DFT results

* Rb<sub>2</sub>AgVO<sub>4</sub> (Fddd): PBE E<sub>f</sub> -1.75 eV atom⁻¹